Formula; System; Theory; Remark; Mean bond length from Ba to the ligand's OH [Å]; d_avg(Ba–OH) [Å]; Mean Ba–O(water) bond distance [Å]; Number of H-bonds donated by the solute to the outer waters; no. of H-bonds accepted from outer H₂O
[Ba(HO2)(OH)(H2O)5] in water; "capped trigonal prismatic, singlet, ligand bound by 1 OH, protonated at coordinated O; ligand, in any protonation state: peroxide"; B3LYP-D4/C-PCM with 12 explicit outer waters; a species may have a lower form; 2.869; 2.638; 2.844; 10; 7